MoCrS6 (space group Pm) / PBE+D3(BJ) / density ρ: 2.874 g/cc / mean nearest-neighbour distance: 2.087 Å / a-axis lattice constant: 5.610 Å / b-axis lattice constant: 6.821 Å / length of lattice vector c: 5.851 Å / β (conventional cell): 118.6 °
SrAlSnH (space group P3m1) / PET-OMAD-S (machine-learned potential) / enthalpy of formation: -0.48 eV atom⁻¹
ScInN2 (space group P-3m1) / r2SCAN / effective mass of electrons: 0.45 m₀
Ga4As3Bi (space group Pmm2), at 8 GPa / PBEsol / mean density of states in a window of roughly ±0.2 eV centred on EF: 0.014 states/eV per atom
tetragonal pentamolybdenum trisilicide, under biaxial strain of +1% in the (001) plane / MACE-MPA-0 (machine-learned potential) / strain energy Es: 4.775 meV per atom / average in-plane stress (tensile positive): 5.244 GPa
Sr2TiNbO6 (space group P4/mmm) / SCAN / mean density of states in a window of roughly ±0.2 eV centred on EF: 0.214 states/eV per atom
VSnSe4 (space group P-3m1), in the ferromagnetic phase / rSCAN (remark: doubtful: it includes the strain energy of another functional's geometry) / enthalpy of formation: -0.55 eV atom⁻¹
Ti2Ta2NbCo5 (space group P4/mmm), +3% biaxial strain in (110), no Poisson relaxation / PBEsol (remark: doubtful) / strain energy Es: 30.78 meV per atom
Y2GeSiO7 (space group Cm) / r2SCAN / effective mass of electrons: 0.48 m₀
P-gold(I) bromide, under biaxial strain of +2.4% in the (001) plane / PBE+D3(BJ) (remark: without LO-TO splitting) / highest optical phonon frequency at Γ: 241 cm-1
PbAu2O4 (space group I41/a) / r2SCAN / hole effective mass mh* harmonically averaged over directions: 2.059 m₀
cubic rubidium hexafluoromanganate(IV), under biaxial strain of -1.6% in the (111) plane / HSEsol / theoretical bandgap energy: 5.56 eV
ScAlSi2O7 (space group C2) / MACE-MPA-0 (machine-learned potential) / isotropic shear modulus μ (Hill approximation): 73.67 GPa / VRH Young's modulus: 192.7 GPa / Poisson's ratio νH in the Hill approximation: 0.307 / longitudinal wave speed cL in a polycrystal: 8.870 km s⁻¹ / transverse elastic wave velocity in the polycrystal: 4.676 km s⁻¹ / Debye temperature (elastic): 705.1 K
NbMo3N4 (space group P-3m1) / PBE / mean density of states in a window of roughly ±0.4 eV centred on EF: 0.452 states/eV per atom / configurational energy relative to the ordered P-6m2 structure containing 12% unlike pairs: -1.541 meV per atom
GeSi5N8 (space group Pm), under biaxial strain of -0.75% in the (001) plane / HSE06@PBE / theoretical bandgap energy: 5.51 eV
Cu3Ge (copper germanide) (space group P-6m2), under biaxial strain of -0.75% in the (0001) plane / PBE / mean density of states in a window of roughly ±0.2 eV centred on EF: 0.290 states/eV per atom / Fermi-surface average of vF: 10.12 10⁵ m/s / average in-plane stress (tensile positive): -1.457 GPa
alpha-Zr (space group P63/mmc), +3% biaxial strain in the (10-10) plane, other dimensions held / PW91+SOC / mean density of states in a window of roughly ±0.2 eV centred on EF: 1.106 states/eV per atom
marcasite-type ruthenium diarsenide / r2SCAN / Debye temperature (elastic): 488.6 K
YSc2InN4 (space group P2/m), -0.5% uniaxial strain parallel to [001] / PBE / effective mass of electrons: 0.29 m₀
Cs2RbTaSe8 (space group I-42m) / r2SCAN / effective mass of electrons: 0.90 m₀
Ba2MnHgS4 (space group P4/mmm), in the ferromagnetic phase / PBE / mean density of states in a window of roughly ±0.4 eV centred on EF: 0.211 states/eV per atom / spin polarisation of the electronic states near the Fermi level: -60.55 % / largest on-site spin moment: 3.656 μ_B
Cs2AuInBr6 (space group Fm-3m), with the lattice vectors of Rb2AuInBr6 / PET-OMAD-S (machine-learned potential) (remark: without LO-TO splitting) / highest optical phonon frequency at Γ: 169 cm-1
AuBiTeSe (space group R3m) / PBE / mean density of states in a window of roughly ±0.2 eV centred on EF: 0.311 states/eV per atom / Fermi-surface average of vF: 6.863 10⁵ m/s
YAgSTe (space group Pmm2), under biaxial strain of -1% in the (001) plane / PBE0@PBE / theoretical bandgap energy: 1.62 eV
alpha-CsCl (space group Pm-3m) / PBE+D3(BJ) / mean electronic dielectric constant ε∞: 2.741 / directionally averaged long-wavelength refractive index: 1.656 / birefringence (ne − no): 0.000; vs expt.: electronic permittivity 2.62 (optical frequencies), refractive index 1.6347 (at 670.78 nm)
Co3InN (space group Pm-3m), no spin / r2SCAN (remark: doubtful: it includes the strain energy of another functional's geometry) / energy relative to the ferromagnetically initialized state: 208.8 meV per Co atom
Au2ClBr (space group I41md), under biaxial strain of -3.6% in the (001) plane / PBE / strain perpendicular to the (001) plane: 3.445 %
CoIn3 (space group P42/mnm) / PBE / mean density of states in a window of roughly ±0.4 eV centred on EF: 0.425 states/eV per atom
monoclinic InGaO3 (space group C2/m) / PBEsol / enthalpy of formation: -1.64 eV atom⁻¹
ZrGeO4 (zirconium germanate) (space group P-4m2) / LDA / effective mass of electrons: 0.26 m₀
Ga5BAs6 (space group P3m1) / PBEsol / isotropic shear modulus μ (Hill approximation): 43.70 GPa / VRH Young's modulus: 110.1 GPa / C11: 135.6 GPa / C12: 48.92 GPa / C13: 38.84 GPa / C33: 163.0 GPa
Sn9Si7 (space group Cm), +3.6% biaxial strain in (001), no Poisson relaxation / MACE-MPA-0+D3(BJ) (machine-learned potential) / strain energy Es: 27.09 meV per atom / average in-plane stress (tensile positive): 3.862 GPa